crystal & system & theory & r(In–Cl) for the bond being formed [Å] & MBO of the forming In–Cl bond \\
\hline
transition structure for formation of Rh(CH₃)Cl₂ and In(CH₃)₂Cl via gas-phase ligand exchange of RhCl₃ with In(CH₃)₃ & via the spin-singlet route & ωB97X-D3(BJ) & 2.52 & 0.42 \\